Formula	Case	Method	Remark	Eb (positive if bound) vs. interstitial H 3.8 Å into amorphous HfO2, EF at the valence band maximum of amorphous HfO2 [eV]
an O vacancy with added H near the interface of amorphous HfO2 on amorphous SiO2	2.7 Å into the amorphous HfO2 from interface 1	HSE06 hybrid DFT	one site in one model; includes a wider rearrangement of the stack; a lower structure may be missing; the passivant doesn't stay bonded at the defect; a nearby site is lower; a lower state of another sort isn't counted; not checked against measurements	-0.90